| Crystal | Functional | Ideal work of separation (W_sep) [J/m2] | Shortest distance across the interface [Å] | Interfacial contact potential [eV] |
|---|---|---|---|---|
| V2B3(111)/PdHg(110) junction | r²SCAN+rVV10 | 2.36 | 2.08 | 0.34 |